{"compound": "Fe3Ni2", "space_group": "C2/m", "measured": "Fe0.6Ni0.4 (alloy, Fm-3m): ordered moment = 2.44 μB (polycrystal, for Fe, 298 K, disordered, neutron scattering)", "method": "OFR2", "electronic density of states near the Fermi level (within about 0.2 eV) [states/eV per atom]": 0.958, "spin polarisation near the Fermi level [%]": -59.96, "largest on-site spin moment [μB]": 2.604}
{"compound": "tetragonal ordered Rb0.5Na0.5InSi", "space_group": "P4mm", "method": "DFT (PBEsol)", "electronic density of states near the Fermi level (within about 0.2 eV) [states/eV per atom]": 0.171, "modulus of rigidity (Hill average) [GPa]": 10.38, "isotropic Young's modulus in the Voigt–Reuss–Hill (VRH) scheme [GPa]": 27.01, "single-crystal elastic constant C11 [GPa]": 50.66, "single-crystal elastic constant C12 [GPa]": 31.88, "single-crystal elastic constant C13 [GPa]": 13.18}
{"compound": "orthorhombic MgAgAl", "space_group": "Cmcm", "system": "at the lattice parameters of MgCuAl", "method": "DFT-LDA", "electronic density of states near the Fermi level (within about 0.2 eV) [states/eV per atom]": 0.279}
{"compound": "hexagonal ZnAlB4", "space_group": "P6/mmm", "method": "TM", "electronic density of states near the Fermi level (within about 0.2 eV) [states/eV per atom]": 0.131}
{"compound": "tetragonal ordered Hf0.5Ti0.5NiGe2", "space_group": "P4mm", "system": "at p = 10 GPa", "method": "DFT-LDA", "electronic density of states near the Fermi level (within about 0.2 eV) [states/eV per atom]": 0.644}
{"compound": "rhombohedral Rb4PbP2", "space_group": "R-3m", "method": "BEEF-vdW", "electronic density of states near the Fermi level (within about 0.2 eV) [states/eV per atom]": 1.180}
{"compound": "yuanjiangite (AuSn)", "system": "uniaxial ε_[0001] = +1%, ε⊥ = 0", "method": "GAM", "electronic density of states near the Fermi level (within about 0.2 eV) [states/eV per atom]": 0.389, "Fermi-surface average of vF [10⁵ m/s]": 10.62, "strain energy [meV/atom]": 0.588, "axial stress under uniaxial loading (tensile positive) [GPa]": 0.786}
{"compound": "YZrC2", "space_group": "P4/mmm", "system": "on the lattice of YZrN2", "method": "HSE06 hybrid DFT", "electronic density of states near the Fermi level (within about 0.2 eV) [states/eV per atom]": 0.354, "Fermi-surface average of vF [10⁵ m/s]": 7.357}
{"compound": "orthorhombic VWN", "space_group": "Imma", "method": "optB88-vdW", "electronic density of states near the Fermi level (within about 0.2 eV) [states/eV per atom]": 0.464}
{"compound": "cubic PtAl3", "space_group": "Pm-3m", "method": "HSE06 hybrid DFT", "electronic density of states near the Fermi level (within about 0.2 eV) [states/eV per atom]": 0.359, "Fermi-surface average of vF [10⁵ m/s]": 7.956}
{"compound": "tetragonal TaWGeSi3", "space_group": "P4mm", "method": "DFT (PBEsol)", "electronic density of states near the Fermi level (within about 0.2 eV) [states/eV per atom]": 0.229, "modulus of rigidity (Hill average) [GPa]": 167.6, "isotropic Young's modulus in the Voigt–Reuss–Hill (VRH) scheme [GPa]": 393.8, "single-crystal elastic constant C11 [GPa]": 340.2, "single-crystal elastic constant C12 [GPa]": 142.4, "single-crystal elastic constant C13 [GPa]": 99.66}
{"compound": "hexagonal LaRuGe", "space_group": "P63/mmc", "method": "DFT (PBEsol)", "electronic density of states near the Fermi level (within about 0.2 eV) [states/eV per atom]": 0.747, "Drude plasma energy ħω_p averaged over directions [eV]": 3.910, "in-plane Drude plasma frequency [eV]": 4.121, "c-axis unscreened plasma energy [eV]": 3.448, "orientationally averaged ρλ figure of merit [10⁻¹⁶ Ω m²]": 15.89, "ρλ perpendicular to the c-axis [10⁻¹⁶ Ω m²]": 15.07}